Calculated properties

According to r2SCAN, cubic Mo3Fe2C (P4132) has a formation energy of 0.06 eV/atom.
According to r2SCAN+rVV10, BaGa4C5 (P21/m) has a formation energy of -0.20 eV/atom.